Computed values

| Formula | Symmetry | Method | Remark | Highest optical phonon frequency at Γ [cm^-1] |
|---|---|---|---|---|
| Sr3AsBr3 | Pm-3m | PET-OMAD-S+D3(BJ) (machine-learned potential) | without LO-TO splitting | 163 |